Computed values

r²SCAN gives LaSn<sub>2</sub> (Cmmm, orthorhombic) a formation energy of -0.71 eV/atom.